We ran LDA on r²SCAN+rVV10 geometries on a free-standing (001) slab of polar orthorhombic (Pca21) ZrO2 with 6 cation layers (polarization along c, 1×2 cell, OH⁻-capped positive face and H⁺-capped negative face with 2 of each per cell, 1 Nb replacing Zr and 1 N replacing O per 53 Å² cell, dopants in the outermost cation layer of the H⁺-capped face) (remark: not checked against measurements) and found that its solution energy (taking up monoclinic NbON and giving off monoclinic ZrO2) is -0.494 eV per Nb.